Formula & Symmetry & Functional & Average volume per atom [Å^3/atom] \\
\hline
In₃AlGaPAs₄ & C2 & MACE-MPA-0 (machine-learned potential) & 26.5 \\
RuInPb & Imma & DFT-HSE06 & 22.2 \\
Co₂Pt₂Cu & Imm2 & SevenNet-0 (machine-learned potential) & 13.3 \\
MgAl₂GeO₆ & C2/c & DFT-PBEsol & 11.2 \\
Ge₃ZnO₄ & Pm & rVV10 & 16.1 \\
Ag4AlGa3Te8 & P1 & PET-OMat-S (machine-learned potential) & 31.1 \\
Ta12Os3Ru & I4/mmm & PET-OMat-S (machine-learned potential) & 17.2 \\
Ti₂CoGa & P4/mmm & DFT-r2SCAN & 14.2 \\
MnNi5Zn6 & Immm & PET-OMat-S (machine-learned potential) & 12.3 \\
La2Ru2SnSi & P4mm & MACE-MPA-0 (machine-learned potential) & 23.3 \\
HfTe₂Se & Pm & r2SCAN+D3(BJ) & 27.5 \\
Ti₃In₃Al₂ & P6̄2m & r2SCAN+rVV10 & 18.3 \\